DFT results

compound, system, method, remark, result
"H-transfer step from adsorbed CH3CH(CH3)OH to the Mo(110) surface, CH3CH(CH3)OH* → CH3CH(CH2)OH* + H*", -, rev-vdW-DF2, this method missed its lab check, "E_TS − E_IS, with the adsorbed reactant as initial state 0.69 eV; transition-state energy referenced to the vapor-phase reactant -0.34 eV"
"splitting of adsorbed SiHN(C(CH3)(NCH3))(CH3) into surface-bound SiH and N,N'-dimethylacetamidinate fragments on the (111) face of iridium", "Me-amd: N,N'-dimethylacetamidinate", RPBE//rev-vdW-DF2, -, "E_TS − E_IS, with the adsorbed reactant as initial state 0.21 eV"
the reaction (CH3)3CNH* → CH3C(CH3)NH* + CH3* on N/Ti-terminated TiN(100), -, optB88-vdW//rev-vdW-DF2, the same calculation in rev-vdW-DF2 missed its lab check, "E_TS − E_IS, with the adsorbed reactant as initial state 1.53 eV"
Al(CH3)2Cl2(ads) → Al(CH3)Cl2(ads) + CH3(ads) on Al-terminated theta-CuAl2(001), -, rev-vdW-DF2, this method missed its lab check, "E_TS − E_IS, with the adsorbed reactant as initial state 0.62 eV"